First-principles data

1. Ca4SnP in P4/mmm: DFT-LDA DOS within ~0.2 eV of EF 0.435 states/eV per atom
2. MgRuSn in Pmmm, on the lattice of MgRuGa: DFT (PBEsol) DOS within ~0.2 eV of EF 0.394 states/eV per atom, mean Fermi velocity ⟨vF⟩ 7.482 10⁵ m/s